Computed values

## monoclinic HfO2 (P21/c), silicon substitutional on hafnium complexed with a tungsten substitutional on hafnium, charge 0, spin 1, about C1 symmetry, nucleus: O with 1 Si at 1.70 Å, 1 W at 2.36 Å and 2 Hf at 2.42 to 2.77 Å, 2.36 Å from the atom with the most spin
PBEsol on HSE06 geometries results
¹⁷O hyperfine coupling (Axx + Ayy + Azz)/3: -17.2 MHz
axial component of the ¹⁷O hyperfine tensor, (A∥ − A_iso)/2: -1.74 MHz
nuclear quadrupole coupling constant of ¹⁷O: -5.24 MHz
integrated spin magnetization in the atom's Voronoi volume: 0.050 electrons